Simulation summary

compound & space group & case & theory & remark & result \\
\hline
Mg2ZnN2 & I4/mmm & - & r²SCAN-L & - & atomic volume 12 Å3/atom \\
Zn2SnSe4 & I-4, no. 82 & at 6 GPa & OFR2 & - & calculated bandgap energy 1.1 eV \\
Hf2WIn & P4/mmm, no. 123 & - & PBEsol & without LO-TO splitting & ω_max(Γ) 171 cm^-1 \\
MgWSe4 & C2/c & - & HSE12 & - & calculated E_g^dir 0.947 eV \\
KNaZnO2 & C2/c, no. 15 & - & HSE06 & - & lowest optical-branch frequency at the BZ center (negative for an imaginary mode) 51.36 cm^-1 \\
YCu4Zn2 & I4/mmm, no. 139 & - & r2SCAN & - & atomic volume 14 Å3/atom \\
Ta3NbRu6 & Amm2 & - & r2SCAN & - & ρ 13.21 g cm⁻³; mean nearest-neighbor separation 2.620 Å; unit-cell edge length a 4.479 Å; length of lattice vector b 4.480 Å; unit-cell parameter c 15.57 Å; mean interatomic distance between tantalum and its 8 nearest neighbouring atoms 2.683 Å \\
clausthalite (PbSe) & - & ε_biax = -1% in the (110) plane & r²SCAN+rVV10 & - & lowest optical-branch frequency at the BZ center (negative for an imaginary mode) 41.99 cm^-1 \\
HfTi3C4 & Pm-3m, no. 221 & - & PET-OMat-S (machine-learned potential) & - & formation energy from the elements -0.9 eV/atom \\
LiTlGeF6 & P312, no. 149 & - & HSE06 & - & calculated E_g^dir 6.578 eV \\
Cs2Sn2O3 & R-3m, no. 166 & - & PBEsol & - & C13 3.64 GPa; C33 32.98 GPa; C44 10.04 GPa; ν (Hill average) 0.204; longitudinal sound speed in the polycrystalline material 3.094 km s⁻¹; polycrystalline shear wave velocity 1.886 km s⁻¹ \\
Fe2Si & P-3m1, no. 164 & - & r2SCAN & doubtful & atomic volume 11 Å3/atom \\
Ti3Ir2NiAl3 & P-62m & +3% biaxial strain in the (0001) plane & LDA & - & DOS near E_F (about ±0.2 eV) 0.580 states/eV per atom; strain-induced change in total energy 25.41 meV per atom; avg. in-plane stress (+ = tension) 9.097 GPa \\
Y2Si3Ge & C2221 & - & PET-OMAD-S (machine-learned potential) & - & formation energy from the elements -0.6 eV/atom \\
PtPd3 & I4/mmm & - & HSE06 & doubtful: it includes the strain energy of another functional's geometry & formation energy from the elements 0.0 eV/atom \\
NaLiAgBi & F-43m, no. 216 & - & PBEsol & - & DOS near E_F (about ±0.2 eV) 0.051 states/eV per atom; shear modulus (VRH average) 20.66 GPa; Young's modulus (Voigt–Reuss–Hill average) 53.10 GPa; C11 53.64 GPa; C12 34.91 GPa; C44 34.83 GPa \\